DFT results

| Formula | System | Method | Remark | Theoretical intrinsic coercivity from the steepest slope of the polarization-reversal path, forward [MV/cm] | Backward intrinsic coercive field (maximum-slope estimate from the switching path) [MV/cm] |
|---|---|---|---|---|---|
| polar orthorhombic (Pca21) ZrO2 | 0% biaxially strained (011) film, homogeneous polarization reversal, O ions traversing the metal planes, Pbcm path | r²SCAN+rVV10 | this method missed its lab check; real films switch at far lower fields | 14.0 | 13.9 |
| polar Pca2₁ phase of Hf0.5Zr0.5O2 with 3.12 cat.% La and 3.12 cat.% P | fully relaxed at zero stress, one Hf15Zr15LaPO64 special quasirandom structure, uniform switching path that exchanges the polar and spacer layers | r²SCAN | the same calculation in r2SCAN+rVV10 missed its lab check; real films switch at far lower fields | 11.4 | 6.8 |
| Sc-substituted polar orthorhombic HfO2 with Sc on 12.5% of cation sites and 3.12% of the O sites vacant to compensate it | (001) thin film, in-plane biaxial strain +2%, one Hf28Sc4O62 quasirandom supercell, homogeneous ferroelectric switching along the polar/spacer layer-exchange path | r²SCAN | the same calculation in r2SCAN+rVV10 missed its lab check; real films switch at far lower fields | 22.2 | 15.1 |
| Sc-substituted polar orthorhombic HfO2 with Sc on 6.25% of cation sites and 1.56% of the O sites vacant to compensate it | film orientation (111), biaxial strain +2%, one Hf30Sc2O63 SQS, switching path: uniform, via Pbcm, oxygen through the cation planes | r²SCAN+rVV10 | this method missed its lab check; real films switch at far lower fields | 19.4 | 19.0 |
| Hf0.5Zr0.5O2:(Ta,N) in the polar Pca2₁ phase, 12.5% cation-site Ta and 6.25% anion-site N | fully relaxed at zero stress, one Hf14Zr14Ta4O60N4 special quasirandom structure, uniform switching path that exchanges the polar and spacer layers | r²SCAN+rVV10 | this method missed its lab check; another path to the same state is lower; real films switch at far lower fields | 14.0 | 9.8 |
| polar Pca2₁ phase of HfO2 with 6.25 cat.% Si and 6.25 cat.% Sn | fully relaxed at zero stress, one Hf28Si2Sn2O64 special quasirandom structure, uniform switching path that exchanges the polar and spacer layers | GGA-PBEsol | the same calculation in r2SCAN+rVV10 missed its lab check; the polar phase is strongly distorted; real films switch at far lower fields | 6.8 | 6.6 |
| GaN (wurtzite), In content 16.7% of cation sites | film orientation (0001), biaxial strain 0%, one Ga40In8N48 SQS, switching path: uniform, via layered hexagonal | r²SCAN+rVV10 | this method missed its lab check; real films switch at far lower fields | 44.2 | 44.2 |
| polar Pca2₁ phase of ZrO2 with 6.25 cat.% Sc and 3.12 cat.% Mo | stress-free, single Zr29Sc2MoO64 special quasirandom structure, collective polarization reversal through the nonpolar tetragonal intermediate | r²SCAN | the same calculation in r2SCAN+rVV10 missed its lab check; real films switch at far lower fields | 8.1 | 8.2 |
| strontium- and hafnium-codoped wurtzite AlN, with 4.17% and 4.17% of cation sites occupied, respectively | σ = 0, Al44Sr2Hf2N48 SQS (one configuration), homogeneous P reversal, wurtzite → h-BN-like → inverted wurtzite | GGA-PBEsol | the same calculation in r2SCAN+rVV10 missed its lab check; real films switch at far lower fields | 25.1 | 24.9 |